Q: What does DFT-r2SCAN give for Mg5Pd2Sn2 [#64]?
A: The mean Bader charge (Mg) is 1.49 e, the mean Bader charge (Pd) is -2.49 e and the mean Bader charge (Sn) is -1.25 e.

Task: estimate the DFT-r2SCAN result for CoAuGe2 [R-3m].
Answer: mean Bader charge (Co) -0.10 e, mean Bader charge (Au) -0.21 e and mean Bader charge (Ge) 0.15 e

Q: What does DFT-r2SCAN give for ZrZn5 [#191]?
A: The mean Bader charge (Zr) is 1.44 e and the mean Bader charge (Zn) is -0.29 e.

Task: estimate the DFT-r2SCAN result for MgNiSb [#62].
Answer: mean Bader charge (Mg) 1.59 e, mean Bader charge (Ni) -0.56 e and mean Bader charge (Sb) -1.03 e

Task: estimate the DFT-r2SCAN result for Mg2PdSn2 [#12].
Answer: mean Bader charge (Mg) 1.55 e, mean Bader charge (Pd) -1.70 e and mean Bader charge (Sn) -0.70 e

Task: estimate the DFT-r2SCAN result for Sc2TiPd5 [#55].
Answer: mean Bader charge (Sc) 1.64 e, mean Bader charge (Ti) 1.49 e and mean Bader charge (Pd) -0.95 e

Task: estimate the DFT-r2SCAN result for RbBa2BiO5 [#71].
Answer: mean Bader charge (Rb) 0.85 e, mean Bader charge (Ba) 1.54 e, mean Bader charge (Bi) 2.51 e and mean Bader charge (O) -1.29 e

Q: What does DFT-r2SCAN give for Na2LiTlF6 [#14]?
A: The mean Bader charge (Na) is 0.91 e, the mean Bader charge (Li) is 0.92 e, the mean Bader charge (Tl) is 1.90 e and the mean Bader charge (F) is -0.77 e.

Q: What does r²SCAN+rVV10 give for SnH2F2 [#4]?
A: The mean Bader charge (Sn) is 1.59 e, the mean Bader charge (H) is -0.01 e and the mean Bader charge (F) is -0.79 e.

Q: What does DFT-r2SCAN give for Pd2Ag5Ga [#55]?
A: The mean Bader charge (Pd) is -0.31 e, the mean Bader charge (Ag) is 0.02 e and the mean Bader charge (Ga) is 0.51 e.

Task: estimate the r²SCAN+rVV10 result for Ag2NiV2Te6 [P-1].
Answer: mean Bader charge (Ag) 0.18 e, mean Bader charge (Ni) 0.16 e, mean Bader charge (V) 1.11 e and mean Bader charge (Te) -0.46 e

Task: estimate the r²SCAN+rVV10 result for Cs2LiPa2Se6 [#12].
Answer: mean Bader charge (Cs) 0.80 e, mean Bader charge (Li) 0.91 e, mean Bader charge (Pa) 2.15 e and mean Bader charge (Se) -1.14 e

Q: What does DFT-r2SCAN give for ZnIn3 [#166]?
A: The mean Bader charge (Zn) is -0.10 e and the mean Bader charge (In) is 0.03 e.

Q: What does DFT-r2SCAN give for Sc2RuCu [#225]?
A: The mean Bader charge (Sc) is 1.49 e, the mean Bader charge (Ru) is -1.95 e and the mean Bader charge (Cu) is -1.03 e.

Q: What does DFT-r2SCAN give for Y2Rh3Al5 [#36]?
A: The mean Bader charge (Y) is 1.63 e, the mean Bader charge (Rh) is -3.21 e and the mean Bader charge (Al) is 1.27 e.

Task: estimate the DFT-r2SCAN result for SrPtSn [#12].
Answer: mean Bader charge (Sr) 1.41 e, mean Bader charge (Pt) -1.31 e and mean Bader charge (Sn) -0.10 e